Calculated properties

BaBe4O5 (C2/m) by r²SCAN → net magnetic moment 0.00 μB/atom
ErAl3C3 (P63/mmc) by r²SCAN (remark: 4f moments left out) → net magnetic moment 0.00 μB/atom
calcium orthosilicate (Ca2SiO4) (Pna2_1) by r²SCAN → net magnetic moment 0.00 μB/atom
Th3CN2 (P-3m1) by GGA-PBE → net magnetic moment 0.00 μB/atom